ScZrFeGe2 [C2/m] / GGA-PBEsol / cell volume per atom: 16.5 Å^3/atom